Computed values

Formula; System; Functional; Remark; Metastable transition level above valence band (0/-1) [eV]; Metastable transition level below conduction band (0/-1) [eV]
baddeleyite-type hafnia; Sr_Hf–Ba_Hf; hybrid DFT (HSE06); the host may rearrange around Ba_Hf–Sr_Hf(0); 2.01; 3.68